Computed values

r²SCAN+D3(BJ) gives C7H5P (No. 7) a mean electron mass of 2.16 electron masses.

PBEsol gives Cu2NiTi (No. 11) ((001)-plane biaxial strain: -0.5%) a density of states within about 0.2 eV of the Fermi level of 0.684 states/eV per atom, an energy relative to the unstrained cell of 0.585 meV/atom and a mean in-plane stress, positive in tension of -1.489 GPa.

PBEsol predicts that BeCaO2 (No. 122) has an energy of formation of -2.8 eV per atom.

SevenNet-l3i5 (machine-learned potential) gives AlMn (No. 221) ((110)-plane biaxial strain: +1%) a volume of 13 Å³ per atom.